Crystal	Case	Theory	Remark	Reaction energy per molecule relative to the uncoated surface and gas-phase molecules (negative = favorable) [eV]
bare RuAl(110)	ordered monolayer of the carboxylic acid C3H6O2 (R-COOH → RCOO* + ½ H2, R = ethyl), 3.19 molecules per nm², 2 per cell	optB88-vdW on rev-vdW-DF2 geometries	not checked against measurements; r2SCAN+rVV10's magnetism here may be an artefact	-1.56
clean anatase TiO$_2$(101) surface	ordered monolayer of the carboxylic acid C13H23F3O2 (R-COOH → RCOO* + H*, R = 12,12,12-trifluorododecyl, H* on a surface anion), 3.45 molecules per nm², 2 per cell	BEEF-vdW on rev-vdW-DF2 geometries	not checked against measurements	-1.88